DFT results

Within PBEsol+SOC, NaIH6 in R-3m is found to have a volume of 19 Å³/atom.

Within HSE06+D3, TiP2O6F2 in P-3m1 (under biaxial strain of -1.5% in the (0001) plane) is found to have a lattice constant a of 5.139 Å, a density of 2.879 g/cm³, a mean distance to the nearest neighbour of 1.540 Å, a shortest distance from P to its first shell of neighbours of 1.494 Å, a longest distance from P to its first shell of neighbours of 1.541 Å and a strain normal to the (0001) plane of 2.222 %.

Within r2SCAN+SOC, Si4C3Ge in Pmm2 is found to have a volume of 12 Å³/atom.

Within PBEsol, Cd3HgSeTe3 in Amm2 is found to have a bulk modulus of 49 GPa.

L10 manganese aluminum (uniaxial strain ε = -1% along [100]) was studied in HISS (remark: doubtful), where its lowest optical phonon at the zone centre (negative if imaginary) equals 221.2 cm⁻¹.

Within r2SCAN, PdIrO2 in R-3m is found to have a phonon-limited resistivity at 300 K of 23 μΩ cm.

Within PBEsol, SnMg3S4 in P4/mmm (shear strain of +3.6% between the [100] and [001] directions) is found to have a density of states within about 0.2 eV of the Fermi level of 0.023 states/eV per atom, an energy relative to the unstrained cell of 2.682 meV/atom and a shear stress of 1.237 GPa.

Within MACE-MPA-0 (machine-learned potential), ZrHf2Pb3O9 in P3m1 is found to have a volume of 15 Å³/atom.

AlNa2I3 in Immm was studied in r2SCAN, where its mean electronic relative permittivity equals 4.916 and its long-wavelength refractive index (mean over directions) equals 2.217.

Within HSE12s, Zr5TiSn2 in I4/mmm is found to have a density of states within about 0.2 eV of the Fermi level of 0.854 states/eV per atom.

Within vdW-DF2, BiFe4As in Imma is found to have a volume of 18 Å³/atom.

Within PET-OMAD-S (machine-learned potential), FeB (iron monoboride) in P-6m2 (+2.25% (11-20) biaxial strain, out-of-plane dimension fixed) is found to have a lowest optical phonon at the zone centre (negative if imaginary) of 513.8 cm⁻¹.

Within HSE06, ZnBeS2 in Pmn2_1 is found to have a calculated band gap of 3.9 eV.

Within PET-OMat-S (machine-learned potential), CuNi2Y2 in Immm is found to have a shear modulus (Hill average) of 28.59 GPa, a Young's modulus (Hill average) of 77.64 GPa, a Poisson's ratio (Hill average) of 0.358, a longitudinal speed of sound in a polycrystal of 4.414 km/s, a transverse speed of sound in a polycrystal of 2.076 km/s and an elastic Debye temperature of 265.6 K.

HfS2 (hafnium disulfide) in C2/m was studied in PBEsol, where its lowest optical phonon at the zone centre (negative if imaginary) equals 56.29 cm⁻¹, its mean lattice thermal conductivity at 300 K equals 3.981 W/(m K) and its mean lattice thermal conductivity at 300 K with a single isotope of each element equals 3.997 W/(m K).

Within PBEsol, Li3Ru in P63/mmc is found to have a net magnetic moment of 0.2 μB/atom.

Within PET-OMAD-S (machine-learned potential), AlAuHf in F-43m (under biaxial strain of -0.5% in the (001) plane) is found to have a volume of 20 Å³/atom.

Within PBEsol, ZnZrPbO5 in P-1 is found to have a formation energy of -1.9 eV/atom.

Within PBEsol, CrB2 (chromium diboride) in R-3m is found to have a lowest optical phonon at the zone centre (negative if imaginary) of 278.9 cm⁻¹.

Al3Rh2 in I4/mmm was studied in HISS, where its calculated band gap equals 0.0 eV.

Within r2SCAN, beta-beryllium oxide (at a pressure of 5 GPa) is found to have a change in volume of -2.286 %.

PtSnTiSe6 in Cm was studied in r2SCAN, where its calculated band gap equals 0.6 eV.

Within PBEsol, Al4In3P3As4 in R3m is found to have a hole mass (harmonic mean over directions) of 0.203 m_e, a shear modulus (Hill average) of 35.40 GPa, a Young's modulus (Hill average) of 90.78 GPa, an elastic constant C11 of 123.0 GPa and an elastic constant C12 of 45.49 GPa.

Y2Cl2IBr3 in P1 was studied in HSE06+D3, where its density equals 3.428 g/cm³, its mean distance to the nearest neighbour equals 2.744 Å, its lattice constant a equals 7.125 Å, its lattice constant b equals 6.996 Å, its lattice constant c equals 7.147 Å and its mean distance from Br to its 2 nearest neighbours equals 2.797 Å.

SnPb5S6 in P-3m1 (same cell size and shape as Pb5SnSe6) was studied in r2SCAN, where its calculated smallest direct gap equals 0.798 eV.

ZnAgPt2 in Pmm2 was studied in rSCAN, where its density of states within about 0.2 eV of the Fermi level equals 0.344 states/eV per atom and its mean Fermi velocity equals 7.487 10⁵ m/s.

Within r2SCAN+SOC, AlVTi2N2 in Imm2 (remark: doubtful: the average over energy may be far from the value at the Fermi level itself, and can even change the other way) is found to have a density of states within about 0.2 eV of the Fermi level of 0.596 states/eV per atom.

Within PET-OMat-S (machine-learned potential), Pb5SnTe6 in P-31m is found to have a bulk modulus of 36 GPa.

Within SevenNet-l3i5 (machine-learned potential), Cu3PSe4 (copper selenophosphate) in P-43m (under biaxial strain of -0.5% in the (001) plane) is found to have a lowest optical phonon at the zone centre (negative if imaginary) of 37.28 cm⁻¹.

Within BEEF-vdW, GaSiO3 in P-31m is found to have a calculated band gap of 3.6 eV.

TiTlAu2AgS4 in P-42m was studied in r2SCAN, where its hole mass (harmonic mean over directions) equals 0.498 m_e and its highest zone-centre vibration of the computed cell equals 392.4 cm⁻¹.

Within HSE06, AlGa2As3 in C222_1 is found to have a calculated smallest direct gap of 1.835 eV.